According to RPBE ΔSCF on r2SCAN+rVV10 geometries, a C atom (bonded to F and 2 C, and to Co of the surface) of intact adsorbed hexafluorobutadiene on bare Co(0001) slab (coverage = 1.19/nm2) (remark: not checked against measurements) has a core-level C 1s binding-energy shift (relative to C bonded to 2 C and F in gaseous C4F6, after adding the adsorbate-free surface's work function) of -2.95 eV. At the r2SCAN ΔSCF level, a Ga atom (neighbours O at 1.89, 1.94, 1.97 and 2.00 Å; H at 1.59 Å; nearest metal Ga at 2.79 Å; 1.59 Å from the defect) at interstitial H (charge -1; as H on metal; nearest metals Ga at 1.6 Å, Zn at 1.8 Å, Ga at 2.9 Å, In at 3.0 Å and Ga at 3.2 Å) in amorphous InGaZnO4 (a-InGaZnO4) (remark: not checked against measurements; a learned potential made the glass; usually not the lowest form at this charge; without the cell's charged background, about 0.2 eV higher per unit of positive charge) shows a ΔEB(Ga 2p) with respect to the pristine-film Ga average of -0.11 eV. At the transition-state theory on optB88-vdW//r2SCAN+rVV10 level, the reaction Ru(EtCp)2 → C14H17Ru* + H* (by C-H scission; Ru(EtCp)2 = bis(ethylcyclopentadienyl)ruthenium) at a full inhibitor layer of 3-hexyne (bound by hexyne → C6H9* + ½ H2; 2.7 per nm²), less one molecule per cell, on Cu(111) (clean surface) (supercell area 1.48 nm², p_gas = 10 Pa) (remark: not checked against measurements; the inhibitors move aside, over an unknown barrier; with estimated vibrations) shows an activation energy for reaction out of the adsorbed state from the Arrhenius equation at 250 °C of 1.65 eV, a log10 of the rate constant from the adsorbed state in s⁻¹ at 250 °C of -2.0, a log10 kr (reverse reaction, kr in s⁻¹) at 250 °C of 5.2 and a log10 of the reactive uptake coefficient at 250 °C of -9.9. According to rev-vdW-DF2, SiCl3F adsorption on Ru/Si-terminated CsCl-type RuSi(110) has a F-Si bond length of the adsorbed species of 1.59 angstrom and a maximum Si–Cl bond distance in the adsorbate of 2.04 angstrom. According to rev-vdW-DF2, H loss from cyclo[CH2CH2CH2CH2CH2CH2]* to the surface, giving cyclo[CH2CH2CH2CH2CH2CH]* + H*, on Ru(10-11) (remark: not checked against measurements) has a reaction energy at infinite separation of the adsorbed species of -0.34 eV. According to r2SCAN+rVV10, MoO2Cl2 adsorbed on a full inhibitor layer of acetylacetone (enol) (bound by Hacac → C5H7O2* + ½ H2; 3.4 per nm²) on bare (100) face of TiN (1.78 nm² supercell) (remark: the adsorbed precursor is ionized, so this holds only at about one per cell) has a closest approach of the molecule's O to any inhibitor H atom of 2.27 angstrom, a height of the precursor's Mo relative to the undisturbed layer's topmost non-H atom of 2.8 angstrom and a net Bader charge of the adsorbed molecule of -0.67 e. According to transition-state theory on ωB97M-V//r2SCAN+rVV10, the reaction C4H12NSi* + H2O → C4H13NOSi + H* at a full inhibitor layer of bis(dimethylamino)dimethylsilane (bound by SiMe2(NMe2)2 + H* → SiC4H12N* + C2H7N; 3.1 per nm²) on amorphous Ta2O5 with 4.7 OH/nm² (supercell area 1.27 nm², p_gas = 10 Pa) (remark: r2SCAN+rVV10 missed its lab check on layers' densities and losses; a higher saddle may lie on the way; one patch of a glass that a learned potential made; the loss may only thin the layer; the slab has a lower form; with estimated vibrations) has a log10 of the net rate per site in s⁻¹ at 150 °C, ignoring competing reactions of -12.6, a log10 of the net rate per site in s⁻¹ at 250 °C, ignoring competing reactions of -10.2, a log10 of the net rate per site in s⁻¹ at 350 °C, ignoring competing reactions of -8.6 and a log10 of the net rate per site in s⁻¹ at 450 °C, ignoring competing reactions of -7.4. According to B2GP-PLYP-D3(BJ)//ωB97X-D3(BJ), gaseous Ir(C2H4)(CO) (name: carbonyl(ethylene)iridium) (remark: not checked against measurements) has a vertical ionization potential of 8.14 eV, an adiabatic IP of 7.68 eV, a VEA of 1.35 eV, an EA_ad of 1.91 eV and an anion vertical detachment energy of 2.24 eV. According to PBEsol, Ta at the Σ19 (116)[1-10] symmetric tilt grain boundary in bcc Mo (1.63 solute atoms per nm²) (remark: the same calculation in r2SCAN missed its lab check) has an impurity segregation energy at its preferred segregation site, relative to its preferred site in bulk molybdenum (negative if bound) of -0.25 eV. At the r2SCAN+rVV10 level, the 6-cation-layer rutile (P42/mnm) SnO2(101) slab in vacuum (HCl uptake: 1 per 27 Å² per face) (remark: the same calculation in HSE06 missed its lab check; sensitive to the arrangement of H; the k-mesh can miss a band edge) shows an ionisation potential from the bulk valence band maximum averaged over the two faces of 8.27 eV. According to DD-RSH-CAM, an As_Si center in quartz (SiO2) (space group #154) has an As–O nearest-neighbour bond length for charge +1 of 1.64 angstrom, a Δr(As) from the lattice site, q = +1 of 0.00 angstrom, an As–O nearest-neighbour bond length for charge -1 of 1.77 angstrom and a Δr(As) from the lattice site, q = -1 of 0.45 angstrom. According to ωB97M-V//r2SCAN+rVV10, the reaction SiH4(g) + Cl* → H* + SiH3Cl(g) (exchange with a surface group; the two bonds swap partners) at a surface Si atom on Si(001)-(2×1):Cl (2.36 nm² surface cell) (remark: not checked against measurements) has a ΔE‡ (from the adsorbed state) of 1.65 eV, an energy of the transition state above the separated reactants of 1.50 eV and a backward barrier from the adsorbed products of 1.58 eV.